Calculated properties

[r2SCAN+rVV10] Ce₂AmBi₃ [P-3m1, No. 164]: ρ × λ (worst axis) = 76.8 ×10⁻¹⁶ Ω m², degree of spin polarization of the current = 21 %